* bare Mo(110), reaction C4H11OSi* + H2 → SiMe3(OMe) + H* at a full inhibitor layer of methoxytrimethylsilane (bound by SiMe3(OMe) → SiC4H11O* + ½ H2; 2.6 per nm²), 1.54 nm² cell: r²SCAN+rVV10 (remark: this method missed its lab check on layers' densities and losses) energy change of reaction from isolated reactants to adsorbed products -0.51 eV, E(separated products) − E(separated reactants) 0.38 eV, product desorption energy 0.89 eV
* Ru(cyclo-CH$_2$CHCHCHCHCH)(CO)$_3$* → Ru(CO)$_3$* + cyclo-CH$_2$CHCHCHCHCH* on Ru(0001): rev-vdW-DF2 (remark: this method puts whole depositions too far uphill) energy change of the surface reaction, each species adsorbed on its own -1.02 eV